Calculated properties

crystal; space group; functional; remark; result
AgGaO4Zn2; No. 10; HSE06@PBE; -; calculated direct gap Eg,dir 2.516 eV
AlIn2N7Sc4; No. 160; PET-OMat-S (machine-learned potential); without LO-TO splitting; highest Γ-point phonon frequency 637 cm^-1